Calculated properties

compound, symmetry, system, method, remark, result
CoWP, "Pnma, no. 62", -, PBE, -, DOS within ~0.4 eV of E_F 0.638 states/eV per atom
NbW3S2Se6, "P3m1, no. 156", "Te-on-Se substitution (TeSe) (site 1 of 6), sublattice concentration 1/18", rev-vdW-DF2, -, DOS within ~0.4 eV of E_F 0.265 states/eV per atom
CoCuSi2, Pmc21, "Pd substituting for Co, 1 in 8", vdW-DF2, -, DOS within ~0.4 eV of E_F 0.312 states/eV per atom
Pt5Pd2NiSi8, "Pm, no. 6", -, r2SCAN, -, DOS within ~0.4 eV of E_F 0.258 states/eV per atom
TiIrO4, Cmmm, "neutral Ir vacancy, 24-atom cell", LDA, -, DOS within ~0.4 eV of E_F 0.496 states/eV per atom
RhCuAl4, "I422, no. 97", "Au-on-Rh substitution (AuRh), sublattice concentration 1/4", PBE, -, DOS within ~0.4 eV of E_F 0.391 states/eV per atom
Lu2Zn17, R-3m, -, PBEsol, -, DOS within ~0.4 eV of E_F 0.226 states/eV per atom
MoReS2Te2, "Imm2, no. 44", "neutral Mo-site vacancy (VMo), 24 atoms per supercell", PBEsol, -, DOS within ~0.4 eV of E_F 0.439 states/eV per atom
Ti3Ag, P63/mmc, "neutral N interstitial, 24-atom cell", PBEsol, -, DOS within ~0.4 eV of E_F 1.428 states/eV per atom
Hf4TiC2N3, "Cm, no. 8", -, PBE, -, DOS within ~0.4 eV of E_F 0.258 states/eV per atom
LuScOs4, P63mc, -, MS2, -, DOS within ~0.4 eV of E_F 0.888 states/eV per atom
FePdSi4, R-3m, -, LDA, -, DOS within ~0.4 eV of E_F 0.370 states/eV per atom
TaFe2, "Fd-3m, no. 227", -, PBE, -, DOS within ~0.4 eV of E_F 1.211 states/eV per atom; DOS spin polarization near E_F -12.30 %; maximum spin magnetic moment on a single atom 1.342 Bohr magnetons
CuZnO2, P3m1, -, PBEsol, -, DOS within ~0.4 eV of E_F 0.772 states/eV per atom
Si3CGe2, "P3m1, no. 156", "P-on-Ge substitution (PGe) (site 2 of 2), with 25% phosphorus", PBE, -, DOS within ~0.4 eV of E_F 0.264 states/eV per atom
TaNb2WC2, "P3m1, no. 156", "neutral C-site vacancy (VC) (next to 3 Nb and 3 Ta), 24 atoms per supercell", PBE, -, DOS within ~0.4 eV of E_F 0.531 states/eV per atom
Fe2CoNi, "P4/mmm, no. 123", "Au-on-Co substitution (AuCo), with 25% gold", PBEsol, -, DOS within ~0.4 eV of E_F 0.957 states/eV per atom; DOS spin polarization near E_F -34.49 %; net spin magnetic moment per cell 27.33 Bohr magnetons; maximum spin magnetic moment on a single atom 2.554 Bohr magnetons
AuIn2Sb2, "P-1, no. 2", "neutral Sb-on-Au antisite (SbAu), 30 atoms per supercell", rSCAN, -, DOS within ~0.4 eV of E_F 0.374 states/eV per atom
Cr3Si-type Mo3Si, -, "W-on-Mo substitution (WMo), with 16.7% tungsten", LDA (VWN), -, DOS within ~0.4 eV of E_F 0.474 states/eV per atom
SeS3, "Im-3m, no. 229", -, PW91, -, DOS within ~0.4 eV of E_F 0.468 states/eV per atom
Ru2Si, "Pnma, no. 62", -, PBEsol, -, DOS within ~0.4 eV of E_F 0.771 states/eV per atom
NbMo2CN2, "P-6m2, no. 187", -, PBEsol, -, DOS within ~0.4 eV of E_F 0.270 states/eV per atom
rock-salt LaTe, -, "Cl-on-Te substitution (ClTe), sublattice concentration 1/16", rSCAN, -, DOS within ~0.4 eV of E_F 0.692 states/eV per atom
W2MoCrN4, "P-3m1, no. 164", -, TPSS, doubtful, DOS within ~0.4 eV of E_F 0.466 states/eV per atom